LuH6P3O6 (space group R-3, no. 148), window: 700 1400 by DFT-PBEsol => wavenumber of the most intense Raman band in the 700–1400 cm⁻¹ region 1057 cm-1, differential Raman cross-section per unit volume of the most intense peak between 700 and 1400 cm⁻¹ 98.0 10⁻⁹ per cm and steradian, combined scattering efficiency of all Raman peaks from 700 to 1400 cm⁻¹ (longitudinal optical phonons omitted) 293.9 10⁻⁹ per cm and steradian, integrated intensity of the strongest Raman peak between 700 and 1400 cm⁻¹ relative to the whole spectrum 11 %, highest Γ-point phonon frequency without LO–TO splitting 2389 cm-1
zircon thorium orthogermanate by DFT-r2SCAN (remark: with a line 95% as strong at 827 cm⁻¹) => wavenumber of the most intense Raman band in the 700–1400 cm⁻¹ region 766 cm-1